Formula	System	Method	Remark	Harmonic vibrational wavenumber ν̃ [cm-1]
amorphous SiO2 surface with 4.1 OH groups per nm²	band of the torsion of CH3 bonded to C (mixed with the Hf-N stretch of N bonded to two C and Hf; one mode per cell) at the reacting site before the step (O)2Hf(NEtMe)2* + H2O → (O)2Hf(NEtMe)(OH)* + HNEtMe (earlier: Hf(NEtMe)4 binds at O-H and loses NEtMe as HNEtMe, then the grafted group loses NEtMe as HNEtMe to another O-H), 1.5 nm² cell	r²SCAN+rVV10	such values missed their lab check in r2SCAN+rVV10; one small patch, and a learned potential made the glass; less sure, as it couples to atoms that were held	311